Calculated properties

Formula & Case & Functional & Voronoi spin population of the atom [electrons] \\
\hline
monoclinic hafnia & defect pair of C substituting for O and Lu substituting for Hf, charge 0, spin 1/2, on the O site with 3 Hf at a mean 2.08 Å, about C1 symmetry, nucleus: Hf with 7 O at 2.05 to 2.22 Å, 3.07 Å from the atom with the most spin & DD-PBE0 on HSE06 geometries & 0.007 \\